crystal & functional & remark & thermochemical threshold energy at 0 K [eV] \\
\hline
dissociative electron capture by gaseous NiOCl to give NiO + Cl⁻ & PBE0-D3(BJ)//ωB97X-D3(BJ) & not checked against measurements & 0.16 \\
e + Ga(PH3) → PH3+ + Ga- + e (ion-pair production, gas phase) & r²SCAN-D4//ωB97X-D3(BJ) & not checked against measurements; an atom's spin-orbit lowering may be too small & 9.63 \\
F-atom loss on electron ionization of gaseous RuF(NH2) (products: Ru(NH2)⁺ + F + 2 e⁻) & B2GP-PLYP-D3(BJ)//ωB97X-D3(BJ) & not checked against measurements & 12.24 \\
Cl-atom loss on electron ionization of gaseous CrOCl3 (products: CrOCl2⁺ + Cl + 2 e⁻) & PBE0-D3(BJ)//ωB97X-D3(BJ) & not checked against measurements & 12.71 \\